Calculated properties

Q: What does MGGAC give for RuI3 in P-31m?
A: The density of states N(E) averaged over approximately E_F ± 0.2 eV is 0.788 states/eV per atom, the spin polarisation in the vicinity of the Fermi level is -91.23 % and the max. atomic spin moment m_s is 0.629 Bohr magnetons.

Task: estimate the DFT-r2SCAN result for D022 WNi3(100) (d_slab = 3.5 Å).
Answer: density of states N(E) averaged over approximately E_F ± 0.2 eV 1.220 states/eV per atom